First-principles data

diffusion of the interstitial N along the coincidence interface of C54 TiSi2(001) with Ti-terminated TiN(111), surface meshes matched 7:19, azimuthal rotation 4.2°, epitaxial strains in TiN of -3.1% and -3.6%, Miller indices for a < b < c
functional: RPBE
remark: the same calculation in r2SCAN missed its lab check; an idealized interface; the host has moments that may be an artifact; not relaxed in its magnetic state; the interface was relaxed in a higher electronic state
segregation energy from the same defect in bulk TiSi2 (negative if bound): -2.26 eV

diffusion of the pair of substitutional Mn and a vacancy on Si sites along the (131) twin boundary in C54 TiSi2, a shortest, c longest
functional: r²SCAN
remark: not checked against measurements
segregation energy from the same defect in bulk TiSi2 (negative if bound): -1.77 eV